When tetragonal ordered Cd0.5Hg0.25Zn0.25S (I-42m) is calculated with HSE06, the calculated E_gap is 1.83 eV.

When the (100) face of tetragonal Na2AgAsS4 (I-4) (thickness t = 10.5 Å) is calculated with LDA, the calculated E_gap is 1.48 eV.

We ran MGGAC on the (10-10) face of rhombohedral Pt3B2 (R-3c) (thickness t = 3.4 Å) and found that its calculated E_gap is 0.00 eV.

When the (101) face of tetragonal FeCo2Al3 (P4/mmm) (thickness t = 10.7 Å) is calculated with PBEsol+DMFT, the calculated E_gap is 0.00 eV.

We ran PBEsol on the (111) surface of TmAl3 (Pm-3m) (4.8 Å film) and found that its calculated E_gap is 0.00 eV.

When trigonal Cd2HgSSe2 (P3m1) is calculated with LDA, the calculated E_gap is 0.00 eV.

When a (010)-cut slab of MgSiPAs (~8 Å slab cut parallel to {110} of the tetragonal parent structure, with Sb occupying the outermost As sites) is calculated with HSE12, the calculated E_gap is 1.62 eV.

We ran HSE06 on orthorhombic Hf4NbMoN6 (Amm2) and found that its calculated E_gap is 0.00 eV.